r2SCAN with semicore states run on amorphous In-Zn mixed oxide with a molar In-to-Zn ratio of 1:2, O atom (bonded to 2 In and 2 Zn at 1.97 to 2.27 Å), melt-quench model no. 5, without defects (remark: such values missed their lab check; a learned potential made the glass) finished: oxygen-17 quadrupolar coupling C_Q = 3.24 MHz
harmonic transition-state theory on optB88-vdW//rev-vdW-DF2 run on CH3CH(CH3)OH* → CH3C(CH3)OH* + H* on Ir(111) precovered with 2.9 PF3/nm², 1.03 nm² surface supercell (remark: the same calculation in rev-vdW-DF2 missed its lab check on clean surfaces' barriers; may be too fast, as any rise to the separated fragments isn't counted) finished: log10 of the forward rate coefficient in s⁻¹ at 200 °C = 6.6, log10 of the forward rate coefficient in s⁻¹ at 300 °C = 7.8, log10 of the forward rate coefficient in s⁻¹ at 400 °C = 8.7
rev-vdW-DF2//r2SCAN+rVV10 run on amorphous SiO2 with 4.1 F per nm², etch step (*O)SiF3 + COF2(g) → *OCOF + SiF4(g) (COF2 breaking the last Si-O back bond; once the site has reacted with 2 HF), at the Si that starts bonded to F at 1.56, F at 1.57, F at 1.57 and O at 1.60 Å, whose 1.60 Å bond breaks, 1.45 nm² cell (remark: r2SCAN+rVV10 missed its lab check on barriers; one patch of a glass that a learned potential made; one site of one small amorphous model; the surface is metastable, as it has a lower form) finished: forward barrier from the adsorbed state = 2.23 eV, transition-state energy relative to the separated reactants = 1.93 eV, reverse barrier height measured from the adsorbed product state = 2.12 eV
DD-PBE0 on HSE06 geometries run on HfO2 (Pca21), F on O's site next to Zr on Hf's site, charge 0, spin 1/2, on the O site with 3 Hf at a mean 2.10 Å, about C1 symmetry, nucleus: Hf with 7 O at 2.06 to 2.25 Å, 3.22 Å from the atom with the most spin (remark: hardly checked against measurements for such a metal; the electron may be partly the host's own; the isotropic part lacks core polarization) finished: Hf-177 isotropic HFCC = -9.57 MHz, axial part (A∥ − A_iso)/2 of the ¹⁷⁷Hf hyperfine tensor = 3.51 MHz
r2SCAN on HSE06 geometries run on ordered Hf0.5Zr0.5O2 (#7), tungsten-for-hafnium substitution neighboring a lanthanum-for-zirconium substitution, polar orthorhombic phase, Hf and Zr in alternate (001) planes, charge 0, spin 1/2, about C1 symmetry, nucleus: La with 8 O at 2.29 to 2.89 Å, part of the defect, 3.74 Å from the atom with the most spin (remark: hardly checked against measurements for such a metal; the isotropic part lacks core polarization) finished: A_iso(¹³⁹La) = -1.04 MHz, anisotropic HF constant b of ¹³⁹La (defined by A∥ = a + 2b) = 0.51 MHz
HSE06 on r2SCAN geometries run on amorphous In-Ga mixed oxide with a molar In-to-Ga ratio of 2:1, O atom (bonded to 2 In and 2 Ga; 3.94 Å from the defect) at interstitial H (charge -1; as H on metal; nearest metals In at 1.7 Å, Ga at 2.6 Å, In at 2.8 Å, In at 3.0 Å and In at 3.4 Å) (remark: such values missed their lab check; a learned potential made the glass; usually not the lowest form at this charge; includes a lasting rearrangement of the glass; the sign means little, as η is near 1) finished: oxygen-17 quadrupolar coupling C_Q = 1.72 MHz
DFT (r2SCAN) run on a-InGaZnO4 (cooling rate 3 K/ps), O atom (bonded to 1 In, 2 Ga and 1 Zn; 2.59 Å from the defect) at an O vacancy holding one H (charge -1; as H on metal; the missing O was bonded to 2 Ga and 2 Zn; nearest metals Ga at 1.6 Å, Zn at 1.7 Å, Zn at 2.0 Å, Ga at 2.5 Å and Zn at 3.4 Å) (remark: such values missed their lab check; a learned potential made the glass; it may ionize in a larger cell; metals trap two of the electrons, and in HSE06 such forms are almost never as stable as charge +1) finished: oxygen-17 quadrupolar coupling C_Q = -4.10 MHz, asymmetry parameter η of the electric field gradient tensor = 0.53
DFT (r2SCAN) run on rhombohedral lanthanum aluminum oxide, hydrogen interstitial neighboring a hydrogen interstitial, charge 0, Ci symmetry, local vibrational mode: the 5th highest of 5, mainly a rattling of the whole H2 molecule finished: harmonic vibrational frequency = 826 cm-1